{"formula": "amorphous InGaZnO4 of low density (5.24 g/cm³)", "case": "O atom (bonded to 2 In and 1 Zn; 3.68 Å from the defect) at an O vacancy holding two H (charge 0; as two H on metals; the missing O was bonded to 2 Ga and 2 Zn; nearest metals Ga at 1.8 Å, Zn at 2.1 Å, Ga at 2.7 Å, Zn at 2.7 Å and Zn at 3.6 Å)", "xc": "HSE06 on r2SCAN geometries", "remark": "such values missed their lab check; a learned potential made the glass; includes a lasting rearrangement of the glass", "C_Q(¹⁷O) [MHz]": 3.77}